{"formula": "Bi2O4Pd", "sg": "P4/ncc", "xc": "r²SCAN", "K/μ": 2.46, "longitudinal wave velocity [km/s]": 3.12, "shear wave velocity [km/s]": 1.60, "average speed of sound [km/s]": 1.79, "Debye temperature TD [K]": 212, "glass limit of κ_lat [W/(m K)]": 0.56}
{"formula": "Li2O7PbTa2", "sg": "I4/mmm", "xc": "r²SCAN", "K/μ": 1.47, "longitudinal wave velocity [km/s]": 5.32, "shear wave velocity [km/s]": 3.18, "average speed of sound [km/s]": 3.52, "Debye temperature TD [K]": 460, "glass limit of κ_lat [W/(m K)]": 1.2}